Simulation summary

formula  case  theory  remark  result
Zn5 cluster on Ta(110)  most stable 3D or vertical isomer  r2SCAN+rVV10  -  minimum Zn–Zn distance within the cluster 2.43 Å; shortest adsorbate–Ta(surface) distance 2.68 Å; total Bader charge of the cluster -1.02 e; cluster-projected net spin moment, Hirshfeld scheme 0.0 μB; cluster/support interaction energy with the isolated cluster kept at its adsorbed geometry (positive for attraction) 8.66 eV
3-atom zinc nucleus on the clean TaC(100) surface  most stable of the structures adsorbed flat  r2SCAN+rVV10  -  minimum Zn–Zn distance within the cluster 2.43 Å; shortest adsorbate–C(surface) distance 2.07 Å; total Bader charge of the cluster 0.31 e; cluster-projected net spin moment, Hirshfeld scheme 0.0 μB; cluster/support interaction energy with the isolated cluster kept at its adsorbed geometry (positive for attraction) 3.67 eV
Zn_2 on W(110)-(2×1)-O (0.5 ML, threefold hollow sites)  most stable of the structures adsorbed flat  r2SCAN+rVV10  -  minimum Zn–Zn distance within the cluster 2.61 Å; shortest adsorbate–O(surface) distance 2.65 Å; total Bader charge of the cluster 0.28 e; cluster-projected net spin moment, Hirshfeld scheme 0.0 μB; cluster/support interaction energy with the isolated cluster kept at its adsorbed geometry (positive for attraction) 2.61 eV
cluster of 3 Zn atoms on adsorbate-free Si(100) in the p(2×2) buckled-dimer reconstruction  most stable 3D or vertical isomer  r2SCAN+rVV10  -  minimum Zn–Zn distance within the cluster 2.53 Å; shortest adsorbate–Si(surface) distance 2.41 Å; cluster-projected net spin moment, Hirshfeld scheme 0.0 μB; cluster/support interaction energy with the isolated cluster kept at its adsorbed geometry (positive for attraction) 4.12 eV
Zn_6 on clean β-Mo2N(001)  most stable 3D or vertical isomer  PBEsol  -  minimum Zn–Zn distance within the cluster 2.54 Å; shortest adsorbate–N(surface) distance 2.12 Å; total Bader charge of the cluster -0.18 e; cluster-projected net spin moment, Hirshfeld scheme 0.0 μB; cluster/support interaction energy with the isolated cluster kept at its adsorbed geometry (positive for attraction) 8.27 eV
Zn2 cluster on Ti(0001)  most stable of the structures adsorbed flat  PBEsol  the program warned about an electronic state; the slab's magnetism may be an artefact  minimum Zn–Zn distance within the cluster 2.79 Å; shortest adsorbate–Ti(surface) distance 2.57 Å; cluster-projected net spin moment, Hirshfeld scheme 0.0 μB; cluster/support interaction energy with the isolated cluster kept at its adsorbed geometry (positive for attraction) 3.68 eV
6-atom zinc nucleus on the clean InP(110) surface  most stable of the structures adsorbed flat  r2SCAN+rVV10  the flat form isn't level  minimum Zn–Zn distance within the cluster 2.33 Å; shortest adsorbate–P(surface) distance 2.29 Å; total Bader charge of the cluster 1.24 e; cluster-projected net spin moment, Hirshfeld scheme 0.0 μB; cluster/support interaction energy with the isolated cluster kept at its adsorbed geometry (positive for attraction) 6.48 eV